First-principles data

[PBEsol] SnCdSe2 in R3m: me* = 0.14 m_0